Q: What does rev-vdW-DF2//r2SCAN+rVV10 give for the reaction SiH4(g) → SiH3* + H* (dissociative adsorption) at the two atoms of one dimer (bare Si and bare Si) on clean Si(001)-2×1, strained by −1.5% in its plane (2.29 nm² cell) (remark: not checked against measurements)?
A: The adsorption energy of the reactant before it reacts (negative values mean binding) is -0.36 eV and the reaction energy ΔE, separated reactants → product is -2.02 eV.

Q: What does ωB97M-V//PBE0-D3(BJ) give for the gas-phase reaction SnMe3(O2CH) → SnMe3 + O2CH (remark: not checked against measurements)?
A: The bond strength as the dissociation enthalpy at T = 298 K is 418.1 kJ mol⁻¹, the Gibbs free energy of reaction at 298 K and 1 bar is 367 kJ mol⁻¹, the Gibbs free energy of reaction at 500 K and 1 bar is 331 kJ mol⁻¹ and the Gibbs free energy of reaction at 700 K and 1 bar is 295 kJ mol⁻¹.

Task: estimate the optB88-vdW//rev-vdW-DF2 result for Al(CH3)2Cl adsorbed on the mixed aluminum/nickel-terminated (110) face of NiAl already covered with 8.5 CO species per square nanometer (slab cell with a surface area of 0.94 nm²) (remark: the same calculation in rev-vdW-DF2 missed its lab check on clean surfaces).
Answer: adsorption energy E_ads (negative = bound) -0.76 eV

Q: What does DFT (r2SCAN) give for F on O's site in amorphous InGaZnO4 (at an O site originally bonded to Ga at 1.84 Å, Zn at 1.96 Å, In at 2.19 Å, Fermi level at the conduction band minimum, against ½F2 and ½O2) (remark: a learned potential made the glass; not checked against measurements; one site in one model; in a larger cell the conduction band may take its electrons)?
A: The formation energy in charge state -1 is 1.53 eV.

Q: What does DFT (r2SCAN) give for a Zn atom (bonded to 4 O; 2.70 Å from the defect) at an O vacancy (charge +2; the missing O was bonded to 3 Ga; nearest metals Ga at 2.0 Å, Ga at 2.1 Å, Ga at 2.2 Å, Zn at 2.7 Å and Zn at 3.1 Å) in amorphous InGaZnO_x (In/Ga/Zn molar ratio 1/2/1) (remark: not checked against measurements; a learned potential made the glass; without the cell's charged background, about 0.2 eV higher per unit of positive charge; with the core hole its sign may differ)?
A: The ΔEB(Zn 1s, initial state) with respect to the pristine-film Zn average is -0.11 eV and the ΔEB(Zn 1s, initial state) with respect to the same site in the defect-free cell is -0.03 eV.

Q: What does DD-PBE0 on r2SCAN geometries give for interstitial La in a-Si:H with 10 at.% H (+3 charge state, Fermi level at the middle of the gap, averaged over supercells using the most stable site in each) (remark: not checked against measurements; a learned potential made the glass; the glass settled further in some cells)?
A: The solution energy relative to a free La atom is -4.81 eV.

Task: estimate the LAK on r2SCAN geometries result for an O atom (bonded to 2 Ga and 1 Zn; 1.99 Å from the defect) at interstitial H (charge -1; as a hydroxyl; nearest metals Ga at 2.4 Å, Zn at 2.5 Å, Ga at 2.8 Å, Ga at 2.9 Å and In at 3.0 Å) in amorphous InGaZnO_x (In/Ga/Zn molar ratio 4/2/3) (remark: such values missed their lab check; a learned potential made the glass; it may ionize in a larger cell; metals trap two of the electrons, and in HSE06 such forms are almost never as stable as charge +1; includes a lasting rearrangement of the glass; the sign means little, as η is near 1).
Answer: ¹⁷O quadrupolar coupling constant C_Q -3.10 MHz

Q: What does ωB97M-V//ωB97X-D3(BJ) give for the process CH3CHF2(g) + e⁻ → CHF2CH2(g) + H⁺(g) + 2e⁻ (parent molecule: 1,1-difluoroethane)?
A: The 0 K thermochemical limit for the reaction is 17.89 eV.